First-principles data

At the HSE06 on r2SCAN geometries level, a hydroxyl's O at an O vacancy holding two H (charge +2) in indium gallium oxide (amorphous, 1 In per 2 Ga) (remark: such values missed their lab check; a learned potential made the glass; some sites aren't minima in HSE06; some sites include a lasting rearrangement of the glass) shows a mean magnitude of the ¹⁷O quadrupolar coupling constant C_Q over 8 sites of 6.23 MHz, an unsigned ¹⁷O QCC (C_Q), min. over 8 sites of 4.87 MHz, a greatest magnitude of C_Q = e²qQ/h for ¹⁷O among 8 sites of 7.71 MHz and a 1σ dispersion in the magnitude of C_Q (e²qQ/h) for ¹⁷O over 8 sites of 1.02 MHz.

At the LAK on r2SCAN geometries level, the O atom (of those within 4 Å) whose 1s level changes most at an O vacancy (charge +2) in low-density amorphous structure of InGaZnO4 at 5.24 grams per cubic centimetre (remark: such values missed their lab check; a learned potential made the glass; some sites aren't minima in HSE06; most sites include a lasting rearrangement of the glass) shows a mean magnitude of the ¹⁷O quadrupolar coupling constant C_Q over 35 sites of 4.20 MHz, an unsigned ¹⁷O QCC (C_Q), min. over 35 sites of 1.81 MHz, a greatest magnitude of C_Q = e²qQ/h for ¹⁷O among 35 sites of 6.61 MHz, a 1σ dispersion in the magnitude of C_Q (e²qQ/h) for ¹⁷O over 35 sites of 1.36 MHz and a mean abs(C_Q) of ¹⁷O bonded to 2 In and 1 Ga (3 sites) of 4.73 MHz.

According to LAK on r2SCAN geometries, the O atom (of those within 4 Å) whose 1s level changes most at an O vacancy holding one H (charge -1; with two electrons trapped on metals) in amorphous mixed oxide of indium, gallium and zinc in the atomic proportions 3:2:1 (remark: such values missed their lab check; a learned potential made the glass; most sites may ionize in a larger cell; some sites include a lasting rearrangement of the glass; most sites are probably less stable than at charge +1) has a mean magnitude of the ¹⁷O quadrupolar coupling constant C_Q over 32 sites of 3.66 MHz, an unsigned ¹⁷O QCC (C_Q), min. over 32 sites of 1.49 MHz, a greatest magnitude of C_Q = e²qQ/h for ¹⁷O among 32 sites of 6.58 MHz, a 1σ dispersion in the magnitude of C_Q (e²qQ/h) for ¹⁷O over 32 sites of 1.25 MHz, a mean abs(C_Q) of ¹⁷O bonded to 2 In and 1 Ga (8 sites) of 4.27 MHz and an average absolute quadrupolar coupling constant C_Q of O-17, 3 sites bonded to 2 In, 1 Ga and 1 Zn of 2.97 MHz.

According to HSE06 on r2SCAN geometries, a hydroxyl's O at interstitial H (charge +1) in gallium zinc oxide (amorphous, 1 Ga per 2 Zn) (remark: such values missed their lab check; a learned potential made the glass; most sites include a lasting rearrangement of the glass) has a size of the quadrupole coupling C_Q of ¹⁷O, mean over the 3 sites where it's bonded to 2 Zn of 6.73 MHz and a size of the quadrupole coupling C_Q of ¹⁷O, mean over the 9 sites where it's bonded to 3 Zn of 5.45 MHz.